DFT results

Within PET-MAD-S 1.6 (machine-learned potential), a (001) slab of rock-salt niobium carbide in #225 (13.4 Å thin film) is found to have a surface energy of 1.42 J/m². Measurements on NbC (Fm-3m) find a mean surface energy of 2.35 J/m².
B2NP in #160 was studied in WC, where its computed widest gap near the Fermi level equals 0.257 eV and its computed gap between filled and empty levels equals 0.257 eV.
Within r2SCAN, a neutral Zr vacancy (site 1 of 2) in HfZr3N4 in Imm2 (32-atom cell) is found to have a mean outward shift of the defect site's first shell of neighbours of 0.097 Å and a largest shift of a host atom of 0.098 Å.
Within r2SCAN+rVV10, a (001) slab of Pt2GeSi in #14 (7.3 Å thin film) is found to have a density of states within about 0.2 eV of the Fermi level of 0.334 states/eV per atom.
GaIn2Sc2Y2N7 in #44 was studied in PBEsol, where its hole mass (harmonic mean over directions) equals 0.478 m_e and its highest zone-centre vibration of the computed cell equals 619.4 cm⁻¹.
Within SevenNet-0 (machine-learned potential), Al2CoRu in #123 (remark: without LO-TO splitting) is found to have a top optical phonon of 359 cm⁻¹.
Within PBEsol, a (11-20) slab of Cd2SeTe in #156 (11.3 Å thin film) is found to have an electron affinity of 4.31 eV.
B2 PdAl in #221 was studied in MEAM (force field), where its volume equals 13.2 Å³ per atom.